Computed values

HSE06 on r2SCAN geometries run on Al-doped Ge (Fd-3m, 8.1×10²⁰ cm⁻³, 1.85 at.% substitutional Al), periodic array of neutral dopants, at the undoped r2SCAN lattice, no spin-orbit coupling, conduction band edge taken at L (remark: not checked against measurements; the band edge that is followed isn't the host's outermost in this method) finished: calculated undoped host band gap = 0.752 eV
HSE06 on r2SCAN geometries run on 4H-SiC (P63mc) with a substitutional P concentration of 1.0×10²¹/cm³ (2.08% of Si lattice sites), periodic array of neutral dopants, site beside 4 C (quasi-cubic), at the undoped r2SCAN lattice, site symmetry 3m, no spin-orbit coupling (remark: not checked against measurements) finished: calculated undoped host band gap = 3.136 eV
r²SCAN run on 3C-SiC (F-43m) with Te on 0.926% of the C sites (4.5×10²⁰ cm⁻³), periodic array of neutral dopants, at the undoped r2SCAN lattice, no spin-orbit coupling (remark: not checked against measurements) finished: calculated undoped host band gap = 1.720 eV
LAK on r2SCAN geometries run on heavily cadmium-doped GaAs (F-43m, 1.4×10²¹ dopant atoms/cm³ on 6.25% of the gallium sites), periodic array of neutral dopants, at the undoped r2SCAN lattice, no spin-orbit coupling (remark: not checked against measurements) finished: calculated undoped host band gap = 1.404 eV
HSE06 on r2SCAN geometries run on Tl-doped Ge (Fd-3m, 6.8×10²⁰ cm⁻³, 1.56 at.% substitutional Tl), periodic array of neutral dopants, at the undoped r2SCAN lattice, no spin-orbit coupling, conduction band edge taken at L (remark: not checked against measurements; the band edge that is followed isn't the host's outermost in this method) finished: calculated undoped host band gap = 0.734 eV
r²SCAN run on heavily scandium-doped InAs (F-43m, 1.1×10²¹ dopant atoms/cm³ on 6.25% of the indium sites), periodic array of neutral dopants, at the undoped r2SCAN+rVV10 lattice, no spin-orbit coupling (remark: not checked against measurements) finished: calculated undoped host band gap = 0.128 eV, calculated minimum filled-to-empty band gap E_gap of the doped material across the Brillouin-zone sampling points = 0.493 eV
r²SCAN run on Si (Fd-3m) with Al on 3.12% of the Si sites (1.5×10²¹ cm⁻³), periodic array of neutral dopants, at the undoped r2SCAN lattice, no spin-orbit coupling (remark: not checked against measurements) finished: calculated undoped host band gap = 0.779 eV
HSE06 on r2SCAN geometries run on R3m-phase InGaZnO4 doped on the Zn site at Nb/(Nb + Zn) = 25 at.% (3.1×10²¹ Nb atoms/cm³), crystal with Ga and Zn in separate layers, periodic array of neutral dopants, at the undoped r2SCAN lattice, no spin-orbit coupling (remark: not checked against measurements) finished: calculated undoped host band gap = 2.996 eV
LAK on r2SCAN geometries run on R3m-phase InGaZnO4 doped on the Ga site at Tl/(Tl + Ga) = 11.1 at.% (1.4×10²¹ Tl atoms/cm³), crystal with Ga and Zn in separate layers, periodic array of neutral dopants, at the undoped r2SCAN lattice, no spin-orbit coupling (remark: not checked against measurements) finished: calculated undoped host band gap = 1.981 eV, calculated minimum filled-to-empty band gap E_gap of the doped material across the Brillouin-zone sampling points = 1.774 eV
TASK on r2SCAN+rVV10 geometries run on substitutionally doped 2H-MoS2 (P63/mmc, V on Mo, site fraction 12.5%, N_V = 2.3×10²¹ cm⁻³), bulk layered crystal, periodic array of neutral dopants, at the undoped r2SCAN+rVV10 lattice, no spin-orbit coupling (remark: not checked against measurements; the band edge that is followed isn't the host's outermost in this method) finished: calculated undoped host band gap = 1.225 eV
LAK on r2SCAN geometries run on Sc-doped InGaZnO4 (R3m, 6.25% of In sites, 7.7×10²⁰ cm⁻³), crystal with Ga and Zn in separate layers, periodic array of neutral dopants, at the undoped r2SCAN lattice, no spin-orbit coupling (remark: not checked against measurements) finished: calculated undoped host band gap = 1.978 eV, calculated minimum filled-to-empty band gap E_gap of the doped material across the Brillouin-zone sampling points = 2.046 eV
HSE06 on r2SCAN geometries run on Mo-doped SnO2 (P42/mnm, 4.17% of Sn sites substituted, 1.1×10²¹ cm⁻³), periodic array of neutral dopants, at the undoped r2SCAN lattice, no spin-orbit coupling (remark: not checked against measurements) finished: calculated undoped host band gap = 2.828 eV
r²SCAN run on 4H-SiC (P63mc) with a substitutional Te concentration of 1.3×10²¹/cm³ (2.78% of C lattice sites), periodic array of neutral dopants, site beside 4 Si (hexagonal), at the undoped r2SCAN lattice, site symmetry m, no spin-orbit coupling (remark: not checked against measurements) finished: calculated undoped host band gap = 2.605 eV
HSE06 on r2SCAN geometries run on B-doped Ge (Fd-3m, 6.8×10²⁰ cm⁻³, 1.56 at.% substitutional B), periodic array of neutral dopants, at the undoped r2SCAN lattice, no spin-orbit coupling, conduction band edge taken at L (remark: not checked against measurements; the band edge that is followed isn't the host's outermost in this method) finished: calculated undoped host band gap = 0.734 eV
r²SCAN run on heavily germanium-doped InP (F-43m, 1.2×10²¹ dopant atoms/cm³ on 6.25% of the phosphorus sites), periodic array of neutral dopants, at the undoped r2SCAN+rVV10 lattice, no spin-orbit coupling (remark: not checked against measurements) finished: calculated undoped host band gap = 1.083 eV